Simulation summary

DFT (PBE) run on Ti2W2AlC3 in P3m1, +1% biaxial strain in the (0001) plane finished: near-Fermi-level density of states (DOS, window half-width ≈ 0.4 eV) = 0.304 states/eV per atom, strain energy per atom = 3.456 meV atom⁻¹, average in-plane stress (tensile positive) = 4.584 GPa
DFT (LDA) run on Mn2AuAl in P4/mmm finished: near-Fermi-level density of states (DOS, window half-width ≈ 0.4 eV) = 0.733 states/eV per atom, maximum site-projected spin moment = 3.191 μB
DFT (PBE) run on TiIrO4 in P21/c, -1% uniaxial strain along [001] finished: near-Fermi-level density of states (DOS, window half-width ≈ 0.4 eV) = 0.387 states/eV per atom, strain energy per atom = 0.583 meV atom⁻¹, uniaxial tensile stress (negative in compression) = -1.750 GPa
DFT (PBEsol) run on HfTi2V3N6 in C2/m, +2% uniaxial strain along [001] finished: near-Fermi-level density of states (DOS, window half-width ≈ 0.4 eV) = 0.549 states/eV per atom, strain energy per atom = 5.413 meV atom⁻¹, uniaxial tensile stress (negative in compression) = 8.771 GPa